Simulation summary

| Compound | Space group | Theory | p-type pinning energy E_pin(p) − E_VBM(G₀W₀) [eV] | E_CBM(G0W0) − E_F at the n-type doping limit [eV] |
|---|---|---|---|---|
| MgScZrN3 | P3m1 | r²SCAN for the defects, against the other code's G0W0 band edges | 1.80 | 0.20 |
| LiNO3 | P4332 | r²SCAN for the defects, against the other code's G0W0 band edges | 4.08 | 2.30 |